When Tl3Sn2TaS6 (space group C2/m, no. 12) is calculated with r2SCAN+rVV10, the hole mass (along b) is 0.12 m_e, the hole mass (at 6° from a) is 0.20 m_e and the hole mass (at 6° from the normal to the ab plane) is 0.91 m_e.

When RhUS3 (space group Pnma, no. 62) is calculated with r2SCAN meta-GGA, the mean Bader charge (Rh) is 0.44 e, the mean Bader charge (U) is 2.08 e and the mean Bader charge (S) is -0.84 e.

We ran r2SCAN meta-GGA on YAu8Zn4 (space group I4/mmm, no. 139) and found that its interband ε2 (3 eV) is 6.1 and its interband ε2 (5 eV) is 5.5.

When CaEuPd4Tl2 (space group P-6m2) is calculated with r2SCAN meta-GGA, the colour CIELAB (L*) is 78, the colour CIELAB (a*) is 3, the colour CIELAB (b*) is 6 and the colour CIELAB (C*) is 7.